Calculations on the AlCl2 adsorbate on the IrAl(110) slab with mixed Al–Ir termination and a pre-existing F adlayer of 11.7 atoms/nm² (A = 1.02 nm²) with rev-vdW-DF2 (remark: the surface itself rearranges; an adsorbed state may be short-lived; the layer has a lower arrangement that the search missed; may include a further rebuilding of the surface) yield a d_min(Cl–Ir), adsorbate Cl to surface Ir of 2.59 Å and a d_max(Al-Cl) within the adsorbate of 2.31 Å.